Computed values

evGW@r²SCAN run on Mo2VReTe8 (space group Imm2), -1% biaxial strain in the (010) plane finished: theoretical band-gap energy = 1.02 eV
HSE06 run on BeCu₂Se₄Ti (space group I4̄2m) finished: theoretical band-gap energy = 1.57 eV
HSE06 run on CuPtRhTi (space group Pmmm), pressure: 6 GPa finished: theoretical band-gap energy = 0.00 eV
revTPSS run on C₅NbSi₂Ti₂ (space group P3m1) finished: theoretical band-gap energy = 0.00 eV